Calculated properties

* (010) monoclinic AuCl4K5 surface (space group C2/m, #12), slab thickness = 6.7 Å: optPBE-vdW (remark: doubtful: it includes the strain energy of another functional's geometry) surface energy per unit area 0.4 J m⁻²